Compound, Symmetry, System, Theory, Result, experiment
bromellite (beryllium monoxide), -, (H_i–H_i) defect complex, PBE0, binding energy (positive if they attract) (H_i(+1) + H_i(+1) → H_i–H_i(+2)) -0.52 eV; binding energy (positive if they attract) (H_i(-1) + H_i(+1) → H_i–H_i(0)) 2.52 eV; binding energy (positive if they attract) (H_i(-1) + H_i(-1) → H_i–H_i(-2)) -0.30 eV, -
red zinc diphosphide, -, "V_P defect, 8b site (0.01, 0.02, 0.37)", r2SCAN with HSE06 band edges, unpaired electrons (charge +1) 0.00; unpaired electrons (charge 0) 1; unpaired electrons (charge -1) 0.00, -
Sr4Se3S, "P4/mmm, No. 123", "S_i defect, at the defect's most favorable μ limit", r2SCAN+rVV10 with HSE06 band edges, formation energy with Fermi level at valence band top (charge +2) 1.32 eV; formation energy with Fermi level at valence band top (charge +1) 1.01 eV; formation energy with Fermi level at valence band top (charge 0) 1.20 eV; formation energy with Fermi level at valence band top (charge -1) 4.38 eV; formation energy with Fermi level at valence band top (charge -2) 6.87 eV, -
YB4 (yttrium tetraboride), "P4/mbm, No. 127", "(110) surface, B termination above 2 B", DFT-r2SCAN, work function 4.83 eV, "YB4 (phase not stated): work function 3.45 eV (1890 K, effective work function, approximate, thermionic emission)"